## NaGaSi (P63/mmc)
CAM-B3LYP results
calculated smallest direct gap: 3.022 eV

## LaHfTaO6 (P42nm)
BLYP results
calculated smallest direct gap: 3.379 eV

## Li2AgPS4 (I-42m)
optPBE-vdW results
calculated smallest direct gap: 2.571 eV

## AgIn2AsSe2 (I-4m2)
HSE06 results
calculated smallest direct gap: 0.571 eV

## M-type lutetium orthotantalate
TASK results
calculated smallest direct gap: 5.403 eV

## ordered TlI0.5Cl0.5 (Amm2)
HSE06 results
calculated smallest direct gap: 2.326 eV

## cubic spinel zinc orthogermanate (Fd-3m)
LDA results
calculated smallest direct gap: 1.563 eV
expt.: Zn2GeO4 (R-3): band gap = 4.68 eV

## InB3N4 (P-43m), +2% biaxial (111) strain at constant perpendicular cell length
RS-DDH results
calculated smallest direct gap: 4.678 eV

## RbY2AgS4 (P-6m2)
DD-r2SCANH results
calculated smallest direct gap: 4.127 eV

## silver monoiodide (Cmme)
DD-RSH-CAM results
calculated smallest direct gap: 4.045 eV
expt.: AgI (wurtzite, P63mc): band gap = 2.8 eV (300 K)

## ordered In0.5Al0.25Ga0.25As0.5Sb0.5 (Pm), biaxially strained by +1.5% in the (001) plane
GW (G0W0@r2SCAN) results
calculated smallest direct gap: 0.477 eV

## Pb3Sn2S3Se2 (R3m), under an applied pressure of 2 GPa
revPBE0+SOC results
calculated smallest direct gap: 0.891 eV